At the DFT-LDA level, a neutral Pt vacancy defect in Pd7Pt2 [P-31m] (27-atom cell) shows a density of states within about 0.4 eV of the Fermi energy of 1.683 states/eV per atom.
At the r2SCAN+SOC level, a neutral Ti vacancy defect (site 5 of 5) in Ti5WC4Si2 [P3m1] (48-atom cell) shows a density of states within about 0.4 eV of the Fermi energy of 0.315 states/eV per atom.